DFT results

At the PBEsol level, cubic MgIn₃ (space group #221) shows a DOS near EF (about ±0.2 eV) of 0.383 states/eV per atom and a Fermi velocity averaged over the Fermi surface of 12.72 10⁵ m/s. At the PBE level, tetragonal RuMoS₅ (space group #107) shows a DOS near EF (about ±0.2 eV) of 1.010 states/eV per atom.